Simulation summary

With DFT-r2SCAN, we obtain for LiEuBS3 (Pnma) a shortest B–S bond length of 1.83 Å, a shortest Li–S bond length of 2.43 Å and a shortest Eu–S bond length of 2.95 Å.
Calculations on Mg6PtIn2 (P-62m) with DFT-r2SCAN yield a shortest Mg–Pt bond length of 2.66 Å and a shortest Mg–In bond length of 3.03 Å.
With DFT-r2SCAN, we obtain for AsBaCu$_2$Sb (No. 129) a shortest Cu–As bond length of 2.53 Å, a shortest Cu–Sb bond length of 2.67 Å and a shortest Ba–As bond length of 3.40 Å.
Calculations on BaCaF$_4$ (No. 141) with DFT-r2SCAN yield a shortest Ca–F bond length of 2.43 Å and a shortest Ba–F bond length of 2.63 Å.
Calculations on Eu2Pt2In (C2/c) with DFT-r2SCAN yield a first-neighbor distance r(Pt–Pt) of 2.66 Å, a shortest Pt–In bond length of 2.76 Å and a shortest Eu–Pt bond length of 3.09 Å.
With DFT-r2SCAN, we obtain for Co$_2$Mn (No. 12) a first-neighbor distance r(Co–Co) of 2.43 Å and a shortest Mn–Co bond length of 2.50 Å.
With DFT-r2SCAN, we obtain for PdS$_2$SeY$_4$ (No. 10) a shortest Y–S bond length of 2.77 Å, a shortest Y–Pd bond length of 2.82 Å and a shortest Y–Se bond length of 2.88 Å.
With DFT-r2SCAN, we obtain for Cu$_2$F$_9$Tl$_3$Zn (No. 164) a shortest Cu–F bond length of 2.03 Å, a shortest Zn–F bond length of 2.06 Å and a shortest Tl–F bond length of 2.89 Å.